| formula | symmetry | theory | lowest zone-centre optic mode frequency (negative when imaginary) [cm⁻¹] |
|---|---|---|---|
| CaIn2O4 | Fd-3m | SevenNet-l3i5+D3(BJ) (machine-learned potential) | 86.81 |